Simulation summary

At the LC-ωPBE-D3(BJ)/SMD//B3LYP-D4 with no outer waters level, the reaction [Ru(H₂O)₆]³⁺ + C₆H₁₂NO₄⁻ ⇌ [Ru(C₆H₁₂NO₄)(H₂O)₂]²⁺ + 4 H₂O in aqueous solution (ligand, in any protonation state: bicinate) (remark: the same calculation in ωB97M-V/SMD missed its lab check; the method's mean absolute error on like measurements is 8.8 log units) shows a log10 of the complex formation constant at 25 °C of 34.1.

According to r2SCAN+rVV10, rhombohedral barium metatitanate (R3m) (remark: this method missed its lab check) has a calculated bandgap of 2.8 eV. When BaTiO3 (P4mm) is measured, the band gap is 3.2 eV (undoped).

At the PBEsol + transition-state theory with r2SCAN vibrations level, the Al adatom on Ru₂Al₃(110) (Os₂Al₃ prototype, Al/Ru termination) (ideal truncation of the bulk crystal) (remark: the same calculation in r2SCAN missed its lab check on pure metals' adatoms; this ideal face wouldn't be stable in equilibrium; uses lower magnetic states in which it wasn't relaxed) shows a log10 of the defect diffusivity along [-110] in cm²/s at 300 °C of -11.6.

According to RPBE//rev-vdW-DF2, Si-terminated hexagonal MoSi₂(10-11) with adsorbed SiI₄ (remark: the same calculation in rev-vdW-DF2 missed its lab check) has an adsorption energy E_ads (negative = bound) of 0.33 eV and an energy of formation from HI(g), SiH₄(g) and H₂(g) of -1.99 eV.

At the GGA-PBEsol level, the solute Au on the (111) surface of Ni (Fm-3m) (unreconstructed, with the B step (close-packed, with a triangular microfacet), on the vicinal (332) surface with terraces 11.3 Å wide, one Au per 7.3 Å of step, with Au attached to the step as an adatom) (remark: converged only to about 0.04 eV) shows a work function change relative to the clean surface of -0.02 eV.

According to CCSD(T)//ωB97X-D3(BJ), the electron-impact fragmentation of GeF(NH₂)₃ gas into the cation Ge(NH₂)₃⁺ and the atomic anion F⁻ (remark: not checked against measurements) has a thermochemical threshold at 0 K of 8.39 eV.

According to LAK on r2SCAN geometries, a Zn atom (neighbours O at 1.91, 1.94, 1.96 and 2.32 Å; nearest metal Ga at 2.82 Å; 2.35 Å from the defect) at interstitial H (charge +1; as a hydroxyl; nearest metals Zn at 2.4 Å, Zn at 2.5 Å, Ga at 2.6 Å, Zn at 2.7 Å and In at 2.7 Å) in amorphous In-Ga-Zn-O (In:Ga:Zn = 1:3:2) (remark: such values missed their lab check; a learned potential made the glass) has a ⁶⁷Zn quadrupole coupling constant (C_Q) of 31.8 MHz and an asymmetry parameter η of the electric field gradient tensor of 0.42.

According to rev-vdW-DF2//r2SCAN+rVV10, (3-aminopropyl)triethoxysilane adsorbed on amorphous SiO2 with 4.1 Si-CH3 per nm² (intact molecule, surface coverage 0.69 nm^-2) (remark: not checked against measurements; one small patch, and a learned potential made the glass) has an adsorption energy (negative if bound) of -0.82 eV.

According to rev-vdW-DF2, Mo(CH₃C(O)CHC(CH₂)O)(ads) on Mo(321) has a shortest bond between an Mo atom of the adsorbate and an Mo atom of the surface of 2.49 Å, a closest C(ads)–Mo(surf) contact of 2.22 Å, a closest H(ads)–Mo(surf) contact of 2.11 Å, a closest O(ads)–Mo(surf) contact of 2.08 Å, a length of the Mo–C bond in the adsorbed state of 2.54 Å and a maximum C-C bond length within the adsorbate of 1.52 Å.

According to r²SCAN, Pd5CdSe (P4/mmm) (r2SCAN structure) has a ballistic conductance per unit area across the (001) plane of 0.291 ×10¹⁵ S/m², a ballistic conductance per unit area across the (100) plane of 0.297 ×10¹⁵ S/m², a ballistic conductance per unit area across the (110) plane of 0.304 ×10¹⁵ S/m², a ballistic conductance per unit area across the (101) plane of 0.314 ×10¹⁵ S/m² and a ballistic conductance per unit area across the (111) plane of 0.308 ×10¹⁵ S/m².

At the r2SCAN-D4//ωB97X-D3(BJ) level, the gas-phase abstraction Ru(EtCp)(dmpd) + OH → Ru(cyclo[C(CHCH3)CHCHCHCH])(dmpd) + H2O (dmpd: 2,4-dimethylpentadienyl) (remark: the same calculation in ωB97M-V missed its lab check on transition metals' reaction enthalpies) shows a reaction enthalpy ΔHr (298 K) of -127.5 kJ/mol.

At the ωB97M-V//ωB97X-D3(BJ) level, the gas-phase dissociation InMe(SMe)⁻ → In(SMe)⁻ + CH3 (remark: not checked against measurements) shows a dissociation energy at 0 K of 2.31 eV.

According to rev-vdW-DF2, the sublimation 1/2 Hf2(C6H18N4Si)2(NMe2)4(s) → HfC10H30N6Si(g) (C6H18N4Si has SMILES CN(C)[Si]([N-2])(N(C)C)N(C)C) (molecular crystal, space group P21/c, Z = 2 in the primitive cell) (remark: this method missed its lab check on differences between like compounds) has a Δ_subE_ZPE of -5.4 kJ/mol.

At the DLPNO-CCSD(T)/CBS//B3LYP-D4 plus ωB97M-V/SMD solvation level, Si-O bond breaking by OH⁻ (aqueous, SiO_xN_y cluster model Si(NH₂)₃-OSiH₃) (associative attack at 1 molar etchant, with 3 more water molecules included explicitly) (remark: this method missed its lab check; the change with temperature is unreliable) shows a log10 of the per-bond transition state theory rate in s⁻¹ at 80 °C in 1 M etchant of 0.4.

According to ωB97M-V//ωB97X-D3(BJ), gaseous MoCl2(CO)2⁻ (anion of: dicarbonyldichloromolybdenum) has a spin multiplicity of the ground state of 2.

According to LAK ΔSCF on r2SCAN geometries, an O atom (of a hydroxyl; neighbours Ga at 1.87 Å (which has 3 O), Zn at 2.03 Å (4 O), Zn at 2.15 Å (4 O); H at 1.020 Å; 1.02 Å from the defect) at an O vacancy holding two H (charge +2; as one H on metal and a hydroxyl; the missing O was bonded to 2 Ga and 1 Zn; nearest metals Ga at 1.8 Å, Ga at 1.9 Å, Zn at 2.3 Å, Zn at 2.7 Å and Zn at 3.6 Å) in amorphous Ga-Zn oxide (Ga:Zn = 1:2) (remark: a learned potential made the glass; without the cell's charged background, about 0.2 eV higher per unit of positive charge) has a XPS chemical shift ΔEb of the O 1s level relative to its mean in the defect-free film of 2.27 eV.